DFT results

non-crystalline InGaZnO4 formed by cooling at 270 kelvin per picosecond, O atom (bonded to 2 In and 2 Zn; 3.53 Å from the defect) at interstitial H (charge -1; as a hydroxyl; nearest metals In at 2.5 Å, In at 2.5 Å, In at 2.8 Å, Zn at 2.8 Å and In at 3.0 Å) | HSE06 on r²SCAN geometries (remark: such values missed their lab check; a learned potential made the glass; metals trap two of the electrons, and in HSE06 such forms are almost never as stable as charge +1) | electric quadrupole coupling constant C_Q of the O-17 nucleus 1.64 MHz